Computed values

3-hexyne adsorbed on bare TiN(100) (coverage 0.86 per nm², intact) was studied in r²SCAN+rVV10 (remark: this method missed its lab check; a bond of the surface opens), where its adsorption energy E_ads (negative = exothermic) equals -1.06 eV. H2S adsorbed on fluorinated β-Ga2O3(010), with 2.9 terminal F and 8.7 bridging F per nm² (coverage 0.73 per nm², intact) was studied in RPBE-D3//r²SCAN+rVV10 (remark: not checked against measurements; the surface is metastable, as it has a lower form), where its adsorption energy E_ads (negative = exothermic) equals -0.96 eV. Within RPA+rSE@PBEsol//r²SCAN+rVV10, SiH3(NMe2) adsorbed on hydroxylated monoclinic HfO2(-111), with 2.3 terminal OH and 2.3 bridging OH per nm² (coverage 0.76 per nm², intact) (remark: not checked against measurements) is found to have an adsorption energy E_ads (negative = exothermic) of -1.46 eV. Within HSE06-D3//r²SCAN+rVV10, Mo(CO)6/a-SiO2 (4.1 F nm⁻²) (coverage 0.69 per nm², intact) (remark: not checked against measurements; one small patch, and a learned potential made the glass; the surface is metastable, as it has a lower form) is found to have an adsorption energy E_ads (negative = exothermic) of -0.74 eV. Within r²SCAN+rVV10, RuO4/Si(111):CH3, with each top-layer Si bonded to a single CH3 (coverage 0.87 per nm², intact) (remark: not checked against measurements; the gap nearly closes, so it's sensitive to the cell and method; at best metastable, as a reacted form is lower in r2SCAN+rVV10) is found to have an adsorption energy E_ads (negative = exothermic) of -0.58 eV. RuCp2 adsorbed on bare C54-TiSi2(001) (coverage 0.64 per nm², intact) was studied in r²SCAN+rVV10 (remark: not checked against measurements; partly dissociated, with a bond stretched by over 18%; the thin slab distorts; the surface is metastable, as it has a lower form), where its adsorption energy E_ads (negative = exothermic) equals -2.24 eV. RuO4 adsorbed on hydroxylated wurtzite ZnO(10-10), with 3.0 terminal OH, 3.0 bridging OH and 3.0 H2O per nm² (coverage 0.75 per nm², intact) was studied in r²SCAN+rVV10 (remark: not checked against measurements), where its adsorption energy E_ads (negative = exothermic) equals -0.63 eV. HfCl4 adsorbed on the clean p(2×2) Si0.5Ge0.5(100) surface with buckled dimers (coverage 0.82 per nm², intact) was studied in HSE06-D3//r²SCAN+rVV10 (remark: the same calculation in r2SCAN+rVV10 missed its lab check; one random arrangement of the alloy), where its adsorption energy E_ads (negative = exothermic) equals -1.65 eV. Within optB88-vdW//rev-vdW-DF2, [AlF(CH3CH(CH2)CH3)2] adsorbed on Al3Ti(110) terminated by a layer of Al atoms (remark: the same calculation in rev-vdW-DF2 missed its lab check; some starts fell apart, so it may be short-lived) is found to have an E_ads (negative if bound) of -1.64 eV and a formation energy relative to Al(s), CH4(g), HF(g) and H2(g) of 1.90 eV. SiH4 adsorbed on a free monolayer of MoS2, with one top S in 16 missing (coverage 0.72 per nm², intact) was studied in rev-vdW-DF2//r²SCAN+rVV10 (remark: not checked against measurements), where its adsorption energy E_ads (negative = exothermic) equals -0.19 eV. SiH4 adsorbed on bare hexagonal La2O3(0001) (coverage 0.83 per nm², intact) was studied in r²SCAN+rVV10 (remark: not checked against measurements), where its adsorption energy E_ads (negative = exothermic) equals -0.57 eV. Within HSE06-D3//r²SCAN+rVV10, atomic F adsorbed on Ge(100)-(2×1), with one H on each dimer atom (coverage 0.78 per nm²) (remark: not checked against measurements; a bond of the surface opens) is found to have an adsorption energy E_ads (negative = exothermic) of -2.98 eV and an adsorption energy with respect to 1/2 F2(g) of -2.20 eV.